Simulation summary

According to DFT-PBEsol, Mn2SeTe in Cm (-1% biaxial strain in the (010) plane) has a longest distance from Te to its first shell of neighbours of 2.671 Å and a strain normal to the (010) plane of 0.988 %.
According to DFT-PBE, Hg₂ZnTe₃ in No. 44 (-2.25% uniaxial strain along [100]) has a longest distance from Te to its first shell of neighbours of 2.872 Å and a mean transverse strain of 0.681 %.
According to PBE+D3(BJ), BiSbSeTe2 in C2/m (-3% biaxial strain in the (100) plane) has a longest distance from Te to its first shell of neighbours of 3.041 Å and a strain normal to the (100) plane of 3.375 %.